monoclinic GaAl7N8 in Cm, Pd_Al center, ordered-alloy cell, site 2a, N coordination number 4, mean interatomic distance to these N atoms 1.90 Å by DD-RSH-CAM => most positive stable charge state 2 e, lowest value of q among the stable charge states -3 e
Nb atom occupying an W site in amorphous W2C, mean of the per-site values by PBEsol on r2SCAN geometries (remark: not checked against measurements; a learned potential made the glass) => site-substitution energy against elemental bulk Nb and W -0.85 eV